Simulation summary

Within r2SCAN-D4/SMD//B3LYP-D4, the aqueous cleavage of the Si-F bond of Si(OSiH3)3-F (a cluster model of fluorinated SiO2) by OH⁻ (microsolvated by 3 extra waters, 1 mol/L etchant, associative route) (remark: this method missed its lab check; rough, as its top isn't a saddle) is found to have a free energy of activation ΔG_act (25 °C, max. rise from reactants or any prior minimum) of 40.4 kJ/mol and a log10 k (Eyring, per bond, k in s⁻¹, 25 °C, 1 M etchant) of 5.7. the aqueous cleavage of the Si-Ge bond of SiH(GeH3)(SiH3)-GeH3 (a cluster model of SiGe) by HF (3 further explicit waters, etchant at 1 mol/L, associative path) was studied in LC-ωPBE-D3(BJ)/SMD//B3LYP-D4 (remark: this method missed its lab check; ωB97M-V's barriers for Ge and SiGe are far above those from measured etch rates), where its free energy of activation ΔG_act (25 °C, max. rise from reactants or any prior minimum) equals 121.7 kJ/mol and its log10 k (Eyring, per bond, k in s⁻¹, 25 °C, 1 M etchant) equals -8.5.